Simulation summary

* NO adsorbed on bare Al(111), coverage 0.91 per nm², intact: r²SCAN+rVV10 (remark: at best metastable, as a reacted form is lower in r2SCAN+rVV10) shortest N-Al bond length between adsorbate and surface 1.86 angstrom, shortest O-Al bond length between adsorbate and surface 1.77 angstrom, largest Δd(N-O) on adsorption 0.315 angstrom